First-principles data

- single HCl molecule on a suspended h-BN monolayer with a two-ring decavacancy whose 8 edge atoms are each saturated by a single H, the two faces of the relaxed defect are inequivalent, one labelled upper: rev-vdW-DF2 on r2SCAN+rVV10 geometries (remark: r2SCAN+rVV10 missed its lab check on the few such cases measured; partly strain, at r2SCAN+rVV10's lattice constant) barrier to pass through the sheet from its deepest physisorption well 0.36 eV